As dangling bond with three Ga back bonds close to the interface of HfO2 on (110) GaAs, 1.2 Å into the GaAs from interface 2, the lower (110) face of GaAs against HfO2, total charge +1, reaction: As-H + H in a bond of the channel → bare As + H2 | r2SCAN (remark: one path at one site in one model; the bonds that change differ from those named; the H2 is bound to the site; the end is hardly a minimum; the products have a lower arrangement; a lower spin state wasn't relaxed; not checked against measurements) | energy of the final state with respect to the bare neutral dangling bond, a free H2 molecule and a hole at the GaAs valence band maximum: 0.74 eV